Simulation summary

r2SCAN gives In3Al2P3As2 (space group R3m) (at 1.5 GPa) a calculated band gap of 1.25 eV.

rVV10 predicts that SnPtS2Se2 (space group C2/m) (uniaxial strain ε = -1.6% along [001]) (remark: without LO-TO splitting) has a highest zone-center phonon of 303 cm⁻¹.